DFT results

| Crystal | Space group | Method | Result |
|---|---|---|---|
| BaSrLaNbO6 | P222 | r²SCAN | magnitude of C_Q(Nb) 5.38 MHz; highest-frequency Nb NQR line 0.855 MHz |
| LaNi2GaSb | P4/nmm | r²SCAN | magnitude of C_Q(Ga) 4.31 MHz; highest-frequency Ga NQR line 2.16 MHz; principal component of the electric field gradient at the antimony site 5.14 ×10²¹ V/m²; EFG asymmetry parameter η at the Sb site 0.00; magnitude of C_Q(Sb) 67.5 MHz; highest-frequency Sb NQR line 20.3 MHz |
| CsRb2OsO4 | I-4m2 | r²SCAN | magnitude of C_Q(O) 6.22 MHz; highest-frequency O NQR line 1.85 MHz |
| Ca2Pt3InGa4 | P-4m2 | r²SCAN | magnitude of C_Q(In) 53.4 MHz; highest-frequency In NQR line 8.89 MHz |
| MgMn2Pd9 | P4/mmm | r²SCAN | magnitude of C_Q(Mn) 0.947 MHz; highest-frequency Mn NQR line 0.284 MHz |
| Gd4Cu2O | I4/mmm | r²SCAN | magnitude of C_Q(O) 1.88 MHz; highest-frequency O NQR line 0.565 MHz |
| Sc2MoRu5B2 | P4/mbm | r²SCAN | magnitude of C_Q(Mo) 1.90 MHz; highest-frequency Mo NQR line 0.569 MHz; principal component of the electric field gradient at the boron site 0.06 ×10²¹ V/m²; EFG asymmetry parameter η at the B site 0.36; magnitude of C_Q(B) 0.055 MHz; highest-frequency B NQR line 0.028 MHz |
| Cs2RbScF6 | I4/m | r²SCAN | magnitude of C_Q(Rb) 0.863 MHz; highest-frequency Rb NQR line 0.432 MHz; principal component of the electric field gradient at the scandium site 0.124 ×10²¹ V/m²; EFG asymmetry parameter η at the Sc site 0.00; magnitude of C_Q(Sc) 0.659 MHz; highest-frequency Sc NQR line 0.141 MHz |
| KAlTe2 | I4/mcm | r2SCAN+rVV10 | magnitude of C_Q(Al) 1.80 MHz; highest-frequency Al NQR line 0.541 MHz; principal component of the electric field gradient at the tellurium site -26.3 ×10²¹ V/m²; EFG asymmetry parameter η at the Te site 0.65 |
| Ho5Ni2Sb | I4/mcm | r²SCAN | magnitude of C_Q(Sb) 8.35 MHz; highest-frequency Sb NQR line 2.50 MHz |
| hafnium zirconate | P21 | r²SCAN | magnitude of C_Q(Zr) 17.4 MHz; highest-frequency Zr NQR line 4.65 MHz |
| TiCrIr2B2 | P-62m | r²SCAN | magnitude of C_Q(Cr) 7.35 MHz; highest-frequency Cr NQR line 3.68 MHz |